Y2AgAl3 (space group R-3m), elements: metals by r²SCAN -> energy of the cheapest swap of two unlike atoms 0.18 eV
Sc5Pb3 (space group P63/mcm) by r²SCAN -> energy of the cheapest swap of two unlike atoms 3.32 eV
ZrFe3Si2 (space group C2/m) by r²SCAN -> energy of the cheapest swap of two unlike atoms 2.01 eV
Ag2ZnSnS4 (space group I-4) by r²SCAN+rVV10 -> energy of the cheapest swap of two unlike atoms 0.56 eV
Zr2CoNi6 (space group C2/m) by r²SCAN -> energy of the cheapest swap of two unlike atoms -0.13 eV
AgNb3O8 (space group P21/c) by r²SCAN -> energy of the cheapest swap of two unlike atoms 1.69 eV
kesterite Ag2ZnGeS4 by HSE -> energy of the cheapest swap of two unlike atoms 0.56 eV
HgCd2O3 (space group R-3m) by r²SCAN -> energy of the cheapest swap of two unlike atoms 1.63 eV
TcAl6 (space group Cmcm) by r²SCAN -> energy of the cheapest swap of two unlike atoms 1.76 eV
La3Pd4Al4 (space group Immm) by r²SCAN -> energy of the cheapest swap of two unlike atoms 1.33 eV
Mn5Co3 (space group Cmmm) by r²SCAN -> energy of the cheapest swap of two unlike atoms -0.02 eV
Y3Pd4 (space group R-3) by r²SCAN -> energy of the cheapest swap of two unlike atoms 1.85 eV